DFT results

* BaZn₇O₈ (P3m1): MACE-MPA-0 (machine-learned potential) average volume per atom 13.9 A^3/atom